DFT results

compound, symmetry, method, result
monoclinic La₆Zr₈F₄₇, "C2, monoclinic", r²SCAN, La 5d partial density of states at the Fermi level per eV per La atom 0.081; La 4f partial density of states at the Fermi level per eV per La atom 0.098; Zr 4d partial density of states at the Fermi level per eV per Zr atom 1.03; F 2p partial density of states at the Fermi level per eV per F atom 0.025
tetragonal La₂Rh₄Sn₃Ge, "P-4m2, tetragonal", r²SCAN, Ge 4p partial density of states at the Fermi level per eV per Ge atom 0.49
monoclinic FeSiB, "C2/m, monoclinic", r²SCAN, Fe 3d partial density of states at the Fermi level per eV per Fe atom 0.20; Si 3p partial density of states at the Fermi level per eV per Si atom 0.022; B 2p partial density of states at the Fermi level per eV per B atom 0.030
tetragonal Y₂IrAu₃Ga₄, "P-4m2, tetragonal", r²SCAN, Y 4d partial density of states at the Fermi level per eV per Y atom 0.79; Ir 5d partial density of states at the Fermi level per eV per Ir atom 0.57; Au 5d partial density of states at the Fermi level per eV per Au atom 0.11; Ga 4s partial density of states at the Fermi level per eV per Ga atom 0.031; Ga 4p partial density of states at the Fermi level per eV per Ga atom 0.33
tetragonal Pd₄Pt₁₅Ag, "P4/mmm, tetragonal", r²SCAN, Pd 4d partial density of states at the Fermi level per eV per Pd atom 1.80; Pt 5d partial density of states at the Fermi level per eV per Pt atom 1.55; Ag 4d partial density of states at the Fermi level per eV per Ag atom 0.17
orthorhombic LaFe₆Al₆, "Immm, orthorhombic", r²SCAN, La 5d partial density of states at the Fermi level per eV per La atom 0.44; La 4f partial density of states at the Fermi level per eV per La atom 0.063; Fe 3d partial density of states at the Fermi level per eV per Fe atom 0.62; Al 3p partial density of states at the Fermi level per eV per Al atom 0.25
hexagonal Lu₃Rh₉Sn₃Si₂, "P-62m, hexagonal", r²SCAN, Lu 5d partial density of states at the Fermi level per eV per Lu atom 0.13; Lu 4f partial density of states at the Fermi level per eV per Lu atom 0.001; Rh 4d partial density of states at the Fermi level per eV per Rh atom 0.17; Sn 5s partial density of states at the Fermi level per eV per Sn atom 0.043; Sn 5p partial density of states at the Fermi level per eV per Sn atom 0.12; Si 3p partial density of states at the Fermi level per eV per Si atom 0.092
tetragonal SrYIn₆, "P4/mmm, tetragonal", r²SCAN, Sr 4d partial density of states at the Fermi level per eV per Sr atom 0.46; Y 4d partial density of states at the Fermi level per eV per Y atom 0.73; In 5s partial density of states at the Fermi level per eV per In atom 0.12; In 5p partial density of states at the Fermi level per eV per In atom 0.33
Pd3Zn5, Cmmm, r²SCAN, Pd 4d partial density of states at the Fermi level per eV per Pd atom 0.24; Zn 3d partial density of states at the Fermi level per eV per Zn atom 0.007
orthorhombic Ca₃Si₄, "Immm, orthorhombic", r²SCAN, Ca 3d partial density of states at the Fermi level per eV per Ca atom 0.52; Si 3p partial density of states at the Fermi level per eV per Si atom 0.29
YTiSb, I4/mmm, r²SCAN, Y 4d partial density of states at the Fermi level per eV per Y atom 0.75; Ti 3d partial density of states at the Fermi level per eV per Ti atom 0.88; Sb 5s partial density of states at the Fermi level per eV per Sb atom 0.003; Sb 5p partial density of states at the Fermi level per eV per Sb atom 0.057
monoclinic Ca₈RhPt₂, "Cm, monoclinic", r²SCAN, Ca 3d partial density of states at the Fermi level per eV per Ca atom 0.32; Rh 4d partial density of states at the Fermi level per eV per Rh atom 0.22; Pt 5d partial density of states at the Fermi level per eV per Pt atom 0.062